## amorphous oxide of Ga and Zn in the atomic ratio 1:5, O atom (bonded to 1 Ga and 3 Zn; 3.51 Å from the defect) at an O vacancy holding two H (charge 0; as two H on metals; the missing O was bonded to 1 Ga and 3 Zn; nearest metals Ga at 1.6 Å, Zn at 2.1 Å, Zn at 2.2 Å, Zn at 3.0 Å and Zn at 3.5 Å)
LAK on r2SCAN geometries results
remark: such values missed their lab check; a learned potential made the glass; includes a lasting rearrangement of the glass
nuclear quadrupole coupling constant C_Q of ¹⁷O: 2.04 MHz

## GaN, complex of an iron dopant on a gallium site and a silicon dopant on a gallium site, charge +1, spin 5/2, about C1 symmetry, nucleus: Ga with 4 N at 1.95 Å, 3.2 Å from the atom with the most spin
HSE results
remark: the isotropic part lacks core polarization
isotropic hf interaction constant a of ⁶⁹Ga: 6.69 MHz
dipolar hyperfine coupling T(⁶⁹Ga) (A∥ = A_iso + 2T): 1.04 MHz

## AlH2(Me-amd) adsorbed on Al/Sc-terminated Al3Sc(111), Me-amd: N,N'-dimethylacetamidinate
rev-vdW-DF2 results
remark: this method missed its lab check on binding energies; some starts fell apart, so it may be short-lived
adsorption free energy in the harmonic approximation at 200 °C and 10 Pa: 0.12 eV

## reaction Ru(C6H6)(chd)* → Ru(C6H6)* + chd* on Al-terminated RuAl(100) precovered with 16.1 H per nm², 1.61 nm² cell, chd: 1,3-cyclohexadiene
harmonic transition-state theory on optB88-vdW//rev-vdW-DF2 results
remark: the same calculation in rev-vdW-DF2 missed its lab check on clean surfaces' barriers; only an estimate, as no saddle converged; may be too fast, as any rise to the separated fragments isn't counted
base-10 logarithm of the forward reaction rate constant in s⁻¹ at 200 °C: -16.1
base-10 logarithm of the forward reaction rate constant in s⁻¹ at 300 °C: -11.1
base-10 logarithm of the forward reaction rate constant in s⁻¹ at 400 °C: -7.6
log₁₀ of the reaction probability per gas-surface collision at 300 °C, without blocking by the layer: -14.9

## Si in Fd3̄m, Pt interstitial at the 30° Shockley partial dislocation, Burgers vector 1/6⟨112⟩, line along ⟨110⟩, glide plane (111), core structure: glide set, with its core atoms paired along the line, one defect per 15.4 Å of line
dielectric-dependent r2SCAN hybrid on r2SCAN geometries results
remark: the same calculation in r2SCAN missed its lab check
defect–dislocation binding energy for q = 0, positive for attraction: 1.25 eV

## amorphous oxide of In and Ga in the atomic ratio 2:1, Ga atom (bonded to 4 O at 1.78 to 1.87 Å), defect-free, melt-quenched sample 8
LAK on r2SCAN geometries results
remark: such values missed their lab check; a learned potential made the glass; the sign means little, as η is near 1
gallium-71 quadrupolar coupling C_Q: 15.1 MHz

## Al₂O₃/Si(001) stack, O vacancy (charge +2; 4.3 Å into the amorphous Al2O3 from the interface; nearest its centre are O at 1.4 Å, Al at 1.9 Å and Al at 2.0 Å) in a stack
PBEsol on HSE06 geometries results
remark: atoms' shifts narrowly missed their lab check; one small model of the interface; includes a wider rearrangement of the stack; an unsure alignment
change in O 1s binding energy on introducing the defect (initial-state model, single atom, higher in value of 2 kinds of site 3.1 Å from the defect centre): 0.76 eV
initial-state O 1s BE shift due to the defect for the atom with the lower of 2 distinct values 3.2 Å from its center: 0.12 eV
change in O 1s binding energy on introducing the defect (initial-state model, single atom, higher in value of 2 kinds of site 3.2 Å from the defect centre): 0.62 eV
change in initial-state O 1s binding energy caused by the defect at one atom 3.5 Å from its centre: 0.39 eV
change in initial-state Al 2p binding energy caused by the defect at one atom 3.6 Å from its centre: 0.28 eV

## AlCl₃* → AlCl₂* + Cl*, Al/Ni-terminated NiAl(110), 1.2 iPr-amd nm⁻² precoverage, 1.64 nm² cell, iPr-amd: N,N'-diisopropylacetamidinate
RPBE//rev-vdW-DF2 results
remark: the barrier may be too high, as the path starts above the reactants' lowest state; the reactant is unbound in this method, so this means little
forward activation barrier from the adsorbed reactant: 0.17 eV

## the aqueous cleavage of the Ge-O bond of GeF3-OSiH3 (a cluster model of SiGe's oxide) by HCl, 3 further explicit waters, etchant at 1 mol/L, its parts already together, associative path
r2SCAN-D4/SMD//B3LYP-D4 results
remark: this method missed its lab check; the change with temperature is unreliable
log₁₀(k_TST/s⁻¹) per bond (80 °C, [preassociated etchant] = 1 M): 7.6

## bare (0001) face of beta-Si₃N₄, surface Si atom (bonded to 4 N; 0.2 Å below the adsorbate-free surface's top heavy atom) beside reacted CF4 (split into CF2 (on N) and 2 × F (on Si)), adsorbed at a surface density of 0.67 × 10¹⁴ per cm²
HSE06 ΔSCF on r2SCAN+rVV10 geometries results
remark: its lab check passed, but had no case like this; the surface is metastable, as it has a lower form; other products may be lower
Si 2p3/2 core-level binding energy (CLBE, from the surface's pre-adsorption vacuum level, aligned to one measured peak): 108.03 eV
Si 2p3/2 binding energy shift relative to the substrate peak: 1.22 eV

## reactant complex (RC) for the ligand-exchange reaction HfH₂Cl₂ + BH₃ → HfH₃Cl + BH₂Cl in the gas phase, calculated as a singlet
ωB97M-V//ωB97X-D3(BJ) results
remark: not checked against measurements
enthalpy change from the free reactants at 298 K: -221.4 kJ/mol

## atomic Cl adsorbed on Al/Cu-terminated η2-CuAl(001) (axes b < c < a)
r2SCAN+rVV10//rev-vdW-DF2 results
remark: the same calculation in rev-vdW-DF2 missed its lab check on binding energies
adsorption free energy in the harmonic approximation at 200 °C and 10 Pa: -3.16 eV
adsorption free energy in the harmonic approximation at 300 °C and 10 Pa: -2.96 eV
adsorption free energy in the harmonic approximation at 400 °C and 10 Pa: -2.76 eV